According to HSE06, a (V_N + 2F) defect near the interface of Si3N4 on the polar surfaces of Al0.25Ga0.75N (1.4 Å into the Al0.25Ga0.75N from interface 1, the metal face, (0001), of Al0.25Ga0.75N against Si3N4) (remark: one site in one model; not checked against measurements) has a ΔE_rxn for passivation at E_F = (E_C + E_V)/2 of Al0.25Ga0.75N (molecular F2 reservoir, negative = exothermic) of -7.06 eV and a passivation reaction energy (negative if exothermic) from 2 HF, releasing H2 (Fermi level at mid-gap of Al0.25Ga0.75N) of -1.25 eV.

According to HSE06 on r2SCAN geometries, an O atom (bonded to 2 Ga and 1 Zn; 2.72 Å from the defect) at interstitial H (charge -1; as a hydroxyl; nearest metals Ga at 2.4 Å, Zn at 2.5 Å, Zn at 2.6 Å, Zn at 2.6 Å and Ga at 2.7 Å) in amorphous oxide of Ga and Zn in the atomic ratio 2:1 (remark: such values missed their lab check; a learned potential made the glass; metals trap two of the electrons; includes a lasting rearrangement of the glass) has a NQCC C_Q for ¹⁷O of 3.93 MHz.

At the PBEsol ΔSCF on r2SCAN+rVV10 geometries level, a Si atom (bonded to C and 3 Cl) of intact adsorbed SiMeCl3 on bare (0001)-oriented ruthenium surface (coverage 0.99 per nm²) (remark: not checked against measurements; at best metastable, as a reacted form is lower) shows a core-level Si 2p3/2 binding-energy shift (relative to Si bonded to C and 3 Cl in gaseous SiMeCl3, after adding the adsorbate-free surface's work function) of -1.24 eV.

According to CCSD(T)//ωB97X-D3(BJ), the gas-phase protolysis WOFI3 + HI → WOI4 + HF (remark: the same calculation in ωB97M-V missed its lab check on activation energies; its basis overbinds saddles with such heavy atoms, so the barrier is probably too low) has an enthalpy of activation at 298 K (singlet pathway, from separated reactants) of 39.3 kJ/mol.